DFT results

r²SCAN+rVV10//rev-vdW-DF2 run on reaction H2* + Br* → HBr* + H* on Si-terminated HfSi(210) (axes b < c < a) (remark: the same calculation in rev-vdW-DF2 missed its lab check; probably too high; no saddle, and the path may rise further) finished: barrier along the proposed path, relative to the separately adsorbed reactants = 2.16 eV
rev-vdW-DF2 run on Langmuir–Hinshelwood step RuCl2(CO)3* + Al* → RuCl(CO)3* + AlCl* on Al-precovered (14.9 Al per nm²), Al-terminated RuAl(100), cell cross-section 1.61 nm^2 (remark: this method missed its lab check on clean surfaces' barriers; the surface itself rearranges; it may split as it lands; the layer is metastable; no saddle was found on the path) finished: barrier along the proposed path, relative to the separately adsorbed reactants = 0.23 eV
rev-vdW-DF2 run on surface step ZrI4* + SiI3* → ZrI3* + SiI4* at the Si-terminated (021) surface of ZrSi2 (axes c < a < b) (remark: this method missed its lab check; a lower path, on which other bonds change too, may exist; the barrier may be far too high, as the top wasn't joined to the reactant; no saddle, as the path falls straight to the products; further bonds break past the saddle) finished: barrier along the proposed path, relative to the separately adsorbed reactants = 0.46 eV